r²SCAN+rVV10 run on BaCuS3 in P21, (100) surface, ending in S over Ba finished: work function = 5.2 eV
r2SCAN meta-GGA run on rhombohedral Al3Ni4Ge(01-12) surface in R3, Al-terminated, with NiAl beneath finished: work function = 4.6 eV
r2SCAN meta-GGA run on FeTi3S6 in P-31c, (0001) surface, ending in 3 S over FeTi2 finished: work function = 5.7 eV
r2SCAN meta-GGA run on La2YRhAl3Si2 in Amm2, (011) surface, ending in Si over La finished: work function = 3.2 eV